* BeCuF4 (P2_1/c): MS2 largest spin moment on one atom 0.798 μB
* Na4SrP2 (R-3m): HSE formation energy -0.57 eV per atom
* MnAgF6 (R-3): GGA-PBEsol formation energy -1.86 eV per atom
* HfV3C4 (Pm-3m): GGA-PBEsol lowest optical phonon at the zone centre (negative if imaginary) 176.6 cm⁻¹
* TiRu (P4/mmm): GGA-PBEsol electron-phonon coupling constant λ 0.140, electrons' mean free path at 300 K 34.15 nm
* CaTa2O6 (P-31m): r²SCAN mean electron effective mass 1.46 electron masses
* Ta8Ni3C (P422): GGA-PBEsol elastic constant C33 404.9 GPa, elastic constant C44 122.8 GPa, Poisson's ratio (Hill average) 0.296, longitudinal speed of sound in a polycrystal 5.067 km/s, transverse speed of sound in a polycrystal 2.728 km/s, elastic Debye temperature 371.0 K
* Sr2AuSb (P4/mmm): GAM (remark: without LO-TO splitting) highest zone-center phonon frequency 134 cm⁻¹